Computed values

When NaLi2Sb (Fm-3m) is calculated with QSGW with the vertex, the vertex-corrected QSGW band gap is 1.84 eV and the vertex-corrected QSGW direct band gap is 2.94 eV.
When monoclinic Li2SnO3 (C2/c) is calculated with QSGW with the vertex, the vertex-corrected QSGW band gap is 6.08 eV and the vertex-corrected QSGW direct band gap is 6.12 eV.
We ran QSGW with the vertex on monoclinic In2Si2O7 (C2/m) and found that its vertex-corrected QSGW band gap is 6.72 eV and its vertex-corrected QSGW direct band gap is 6.84 eV.
We ran QSGW with the vertex on orthorhombic Na2YF5 (Cmcm) and found that its vertex-corrected QSGW band gap is 12.97 eV and its vertex-corrected QSGW direct band gap is 13.01 eV.